Compound & System & Method & Remark & Result \\
\hline
clean AlN(10$\bar{1}$0) & ordered monolayer of the alcohol C8H18O (R-OH → RO* + H*, R = octyl, H* on a surface anion), grafting density 2.59 molecules/nm², 2 per simulation cell & rev-vdW-DF2 & not checked against measurements & average reaction energy per adsorbate (uncoated surface and gas as reference, negative = favourable) -3.70 eV; SAM formation energy per area vs the unfunctionalized surface and gas-phase precursor (favorable when negative) -9.6 eV/nm² \\
AlAs (F-43m) with Be on 6.25% of the Al sites (1.4×10²¹ cm⁻³) & periodic array of neutral dopants, at the undoped r2SCAN lattice, no spin-orbit coupling & r2SCAN meta-GGA & not checked against measurements & impurity scattering potential for holes (rms matrix element times cell volume) at q = 0.78 Å⁻¹ and 0.18 eV from the valence band edge 36 eV Å³ \\